According to r²SCAN+rVV10, a-Ge0.07Sb0.3Se0.56S0.07 (remark: a learned potential made the glass; this method failed its lab check; its conductivities tend to be low) has an Allen-Feldman thermal conductivity at 100 K of 0.145 W/m·K, an Allen-Feldman thermal conductivity at 150 K of 0.154 W/m·K, an Allen-Feldman thermal conductivity at 200 K of 0.158 W/m·K, an Allen-Feldman thermal conductivity at 250 K of 0.160 W/m·K, an Allen-Feldman thermal conductivity at 400 K of 0.162 W/m·K and an Allen-Feldman thermal conductivity at 500 K of 0.163 W/m·K.